{"compound": "RhPtCu2Te8", "space_group": "#12", "method": "PBEsol+DMFT", "max. long-lived d moment (PM state) [μB]": 0.041, "largest unscreened (instantaneous) d-shell local moment [μB]": 1.142, "quasiparticle mass enhancement factor m*/mb": 1.009}
{"compound": "IrPt2Cu", "space_group": "#47", "method": "r²SCAN", "incompressibility [GPa]": 266}
{"compound": "CaGaH5", "space_group": "#4", "method": "HSE", "remark": "doubtful: it includes the strain energy of another functional's geometry", "enthalpy of formation [eV atom⁻¹]": -0.21}
{"compound": "Sr2Sb2O2S3", "space_group": "#12", "method": "r²SCAN", "conduction-band effective mass [mₑ]": 0.38}
{"compound": "SrInAlTeSe3", "space_group": "#39", "method": "GGA-PBEsol", "isotropic aggregate VS [km/s]": 1.831, "elastic Debye temperature θD [K]": 196.6}
{"compound": "TiRhZn", "space_group": "P4mm", "method": "HSE", "computed band gap [eV]": 0.00}
{"compound": "AgSnGaF6", "space_group": "#149", "method": "GGA-PBEsol", "remark": "doubtful", "hole effective mass (harmonic mean over directions) [mₑ]": 3.670}
{"compound": "GeSn4SeTe4", "space_group": "#107", "method": "PET-OMAD-S (machine-learned potential)", "lowest ω_opt(Γ) (< 0 if imaginary) [cm-1]": -71.23}
{"compound": "Ta5Nb", "space_group": "#65", "method": "rev-vdW-DF2", "density of electronic states g(E) within roughly 0.2 eV on either side of the Fermi level [states/eV per atom]": 1.361}
{"compound": "Ba2Al2Se5", "space_group": "#164", "method": "HSE06+D3", "crystal density [g/cm3]": 4.436, "mean NN distance [Å]": 2.646, "cell length a [Å]": 4.587, "lattice constant c [Å]": 14.86, "mean Ba-site bond distance (CN = 6) [Å]": 3.238}
{"compound": "Pt4GeSi", "space_group": "#123", "method": "GGA-PBEsol", "incompressibility [GPa]": 213}
{"compound": "V2CGe MAX phase", "method": "DFT-LDA", "average volume per atom [Å^3/atom]": 11.3}
{"compound": "vacancy-ordered double perovskite Cs2TeBr6", "space_group": "Fm-3m", "method": "GGA-PBEsol", "computed direct gap Eg,dir [eV]": 2.192}
{"compound": "AgTlTe2", "space_group": "#12", "method": "GAM", "remark": "doubtful: this method may have relaxed the cell to another structure than the given one", "density of electronic states g(E) within roughly 0.4 eV on either side of the Fermi level [states/eV per atom]": 0.755}
{"compound": "KLi2Sb", "space_group": "#225", "method": "GGA-PBEsol", "incompressibility [GPa]": 26}
{"compound": "gallium sesquiselenide (Ga2Se3)", "space_group": "#44", "system": "lattice parameters set to Ga2S3 values", "method": "revTPSS", "computed direct gap Eg,dir [eV]": 1.128, "experimental value": "unstrained Ga2Se3 (α, sphalerite, F-43m): smallest direct gap = 2.1 eV"}